DFT results

According to HSE03, AlTaCl8 (space group P2) has a calculated band gap of 3.62 eV.
At the DFT-PBEsol level, LiVF4 (space group I41md) ((100) in-plane biaxial strain of +3.6%, no out-of-plane cell relaxation) shows a calculated band gap of 0.00 eV.
At the HSE06@PBE level, Ga3AlN4 (space group Pm) (-2.25% biaxial strain in the (001) plane) shows a calculated band gap of 3.66 eV. When Al0.25Ga0.75N (alloy) is measured, the optical gap is 4.2 eV (film, nanostructure, 10 K, approximate absorption edge, waveguide layer in GaN quantum dot heterostructure, photoluminescence excitation).
At the DFT-PBE level, HfZrNb2O8 (space group Pm) (remark: doubtful) shows a density of states within about 0.4 eV of the Fermi level of 0.426 states/eV per atom.